Calculated properties

With r2SCAN meta-GGA, we obtain for intermetallic Li$_2$TiAg$_3$ in P4/nmm a density of 6.17 g/cm³, a cohesive energy of 2.82 eV/atom and a states at Fermi level of 0.352 per eV per atom.